Cs2IrCl4Br2 [I4/mmm], (100) surface, 7.4 Å film
functional: N12
net magnetization: 0.11 μB per atom